DFT results

Within HISS, In3 Pd2 [P-3m1] (ε_[11-20] = -2%, uniaxial) (remark: doubtful) is found to have an E_strain of 2.812 meV per atom.